Crystal & System & Method & Remark & Result \\
\hline
amorphous In-Ga-Zn oxide (In:Ga:Zn = 4:2:3) & Zn atom (bonded to 5 O; to 4 O without the defect; 3.08 Å from the defect) at interstitial H (charge -1; as a hydroxyl; nearest metals In at 2.6 Å, In at 2.7 Å, In at 2.8 Å, In at 2.8 Å and Zn at 3.1 Å) & LAK on r2SCAN geometries & such values missed their lab check; a learned potential made the glass; it may ionize in a larger cell; metals trap two of the electrons, and in HSE06 such forms are almost never as stable as charge +1; includes a lasting rearrangement of the glass; the sign means little, as η is near 1 & ⁶⁷Zn quadrupole coupling C_Q (eQV_zz/h) -14.6 MHz \\
a-InGaZnO₄ (cooling rate 270 K/ps) & Zn atom (bonded to 4 O at 1.94 to 2.04 Å), quenched structure 5, no defects & r2SCAN with semicore states & such values missed their lab check; a learned potential made the glass & ⁶⁷Zn quadrupole coupling C_Q (eQV_zz/h) 27.1 MHz \\
amorphous In-Ga-Zn oxide (In:Ga:Zn = 2:1:2) & Zn atom (bonded to 4 O; 3.16 Å from the defect) at an O vacancy (charge +2; the missing O was bonded to 2 In and 2 Zn; nearest metals In at 2.4 Å, Zn at 2.7 Å, In at 2.8 Å, Zn at 3.2 Å and In at 3.6 Å) & LAK on r2SCAN geometries & such values missed their lab check; a learned potential made the glass; includes a lasting rearrangement of the glass & ⁶⁷Zn quadrupole coupling C_Q (eQV_zz/h) 23.9 MHz \\
amorphous In-Ga-Zn-O (In:Ga:Zn = 1:1:2) & Zn atom (bonded to 5 O at 1.93 to 2.49 Å), quenched structure 5, no defects & LAK on r2SCAN geometries & such values missed their lab check; a learned potential made the glass & ⁶⁷Zn quadrupole coupling C_Q (eQV_zz/h) 20.0 MHz \\
amorphous In-Zn oxide (In:Zn = 1:3) & Zn atom (bonded to 4 O; 2.50 Å from the defect) at interstitial H (charge +1; as a hydroxyl; nearest metals Zn at 2.5 Å, In at 2.6 Å, Zn at 2.6 Å, Zn at 2.6 Å and Zn at 2.6 Å) & HSE06 on r2SCAN geometries & such values missed their lab check; a learned potential made the glass & ⁶⁷Zn quadrupole coupling C_Q (eQV_zz/h) -23.7 MHz \\
amorphous In-Ga-Zn-O (In:Ga:Zn = 5:1:6) & Zn atom (bonded to 4 O and 1 H; to 5 O without the defect; 1.96 Å from the defect) at an O vacancy holding one H (charge +1; as H on metal; the missing O was bonded to 1 In, 1 Ga and 2 Zn; nearest metals Ga at 1.8 Å, Zn at 2.0 Å, In at 2.1 Å, Zn at 2.7 Å and Zn at 3.0 Å) & LAK on r2SCAN geometries & such values missed their lab check; a learned potential made the glass & ⁶⁷Zn quadrupole coupling C_Q (eQV_zz/h) -12.8 MHz \\
amorphous In-Ga-Zn-O (In:Ga:Zn = 1:3:6) & Zn atom (bonded to 3 O; to 4 O without the defect; 1.81 Å from the defect) at an O vacancy holding one H (charge -1; as H on metal; the missing O was bonded to 1 Ga and 2 Zn; nearest metals Ga at 1.5 Å, Zn at 1.7 Å, Zn at 1.8 Å, Zn at 2.7 Å and Ga at 3.3 Å) & LAK on r2SCAN geometries & such values missed their lab check; a learned potential made the glass; metals trap two of the electrons, and in HSE06 such forms are almost never as stable as charge +1 & ⁶⁷Zn quadrupole coupling C_Q (eQV_zz/h) -33.9 MHz \\
amorphous In-Ga-Zn-O (In:Ga:Zn = 2:1:3) & Zn atom (bonded to 4 O at 1.91 to 2.02 Å), quenched structure 2, no defects & HSE06 on r2SCAN geometries & such values missed their lab check; a learned potential made the glass; the sign means little, as η is near 1 & ⁶⁷Zn quadrupole coupling C_Q (eQV_zz/h) -13.3 MHz \\
amorphous In-Zn-O with In:Zn = 1:1 & Zn atom (bonded to 4 O; 2.87 Å from the defect) at an O vacancy holding two H (charge 0; as two H on metals; the missing O was bonded to 2 In and 1 Zn; nearest metals Zn at 1.9 Å, In at 2.0 Å, In at 2.1 Å, In at 3.1 Å and In at 3.4 Å) & r2SCAN & such values missed their lab check; a learned potential made the glass; includes a lasting rearrangement of the glass & ⁶⁷Zn quadrupole coupling C_Q (eQV_zz/h) -19.6 MHz; asymmetry parameter η of the electric field gradient tensor 0.67 \\
amorphous In-Zn-O with In:Zn = 1:5 & Zn atom (bonded to 4 O; 3.62 Å from the defect) at an O vacancy holding one H (charge +1; as H on metal; the missing O was bonded to 1 In and 4 Zn; nearest metals Zn at 1.8 Å, Zn at 2.2 Å, In at 2.2 Å, Zn at 2.6 Å and Zn at 2.7 Å) & HSE06 on r2SCAN geometries & such values missed their lab check; a learned potential made the glass & ⁶⁷Zn quadrupole coupling C_Q (eQV_zz/h) -24.0 MHz \\
amorphous In-Ga-Zn-O (In:Ga:Zn = 3:1:2) & Zn atom (bonded to 4 O; 3.65 Å from the defect) at an O vacancy (charge +2; the missing O was bonded to 3 In and 1 Ga; nearest metals Ga at 2.2 Å, In at 2.3 Å, In at 2.4 Å, In at 2.5 Å and Zn at 3.2 Å) & LAK on r2SCAN geometries & such values missed their lab check; a learned potential made the glass & ⁶⁷Zn quadrupole coupling C_Q (eQV_zz/h) 17.3 MHz \\
amorphous In-Ga-Zn-O (In:Ga:Zn = 1:1:4) & Zn atom (bonded to 4 O; 3.24 Å from the defect) at an O vacancy holding one H (charge +1; as H on metal; the missing O was bonded to 1 Ga and 2 Zn; nearest metals Ga at 1.7 Å, Zn at 1.9 Å, Zn at 2.9 Å, Ga at 3.4 Å and Zn at 3.4 Å) & r2SCAN & such values missed their lab check; a learned potential made the glass & ⁶⁷Zn quadrupole coupling C_Q (eQV_zz/h) 14.7 MHz; asymmetry parameter η of the electric field gradient tensor 0.86 \\